Task: estimate the SevenNet-0 (machine-learned potential) result for MgTiF₆ [P-31c].
Answer: V/N 13.2 Å³/atom

Q: What does DFT-r2SCAN give for AgTlO2 [R-3m]?
A: The DOS within ~0.2 eV of E_F is 0.225 states/eV per atom and the avg. Fermi velocity v_F is 2.112 10⁵ m/s.